Simulation summary

clean (110) surface of In0.5Ga0.5As, surface As atom (bonded to In, and to 2 O of the adsorbate; 0.5 Å above the adsorbate-free surface's top heavy atom) beside reacted O3 (split into O2 (on As and Ga) and O (on As and Ga)), coverage 0.69 per nm²
functional: r²SCAN ΔSCF on r²SCAN+rVV10 geometries
remark: its lab check passed, but had no case like this; the alloy is an ordered stand-in; its calibration, in a metal, may not carry over; other products may be lower
As 3d5/2 binding energy (referenced to the vacuum level of the adsorbate-free surface, calibrated to one measured line): 47.43 eV